First-principles data

- Cu3Nb4 (Cmmm), Mo_Nb (15-fold site), site fraction 1/16: r²SCAN unit-cell edge length a 4.935 Å, b 8.540 Å, c-axis lattice parameter 5.015 Å, doped-site bond distance d_avg, averaged over the 15 nearest neighbours 2.947 Å, per-atom volume change ΔV/V_0 -0.652 %
- CdCaRb2F6 (Fm-3m), neutral He_i, 40-atom supercell: HSE06 calculated maximum gap around the Fermi energy 7.251 eV, calculated ε(lowest unoccupied) − ε(highest occupied) 7.251 eV
- NbMo2Rh (Ama2): r²SCAN calculated electronic band gap 0.00 eV
- MoWSe2Te2 (Pmm2), neutral V_Mo (next to 4 Se and 2 Te), 24-site supercell, all Δμ = 0 relative to the elemental phases: r2SCAN+rVV10+SOC formation enthalpy 4.50 eV